Computed values

Q: What does hybrid DFT (HSE06) give for Sn4Si3Ge5 (Cm)?
A: The electronic DOS in a window of about ±0.4 eV centered on the Fermi energy is 0.036 states/eV per atom.

Q: What does hybrid DFT (HSE06) give for a neutral W vacancy (VW) in WFeIr6 (P4/mmm) (calculated in a cell of 32 atoms)?
A: The electronic DOS in a window of about ±0.4 eV centered on the Fermi energy is 0.583 states/eV per atom, the total magnetic moment per cell is 0.001 μB and the largest local magnetic moment (spin contribution) is 3.714 μB.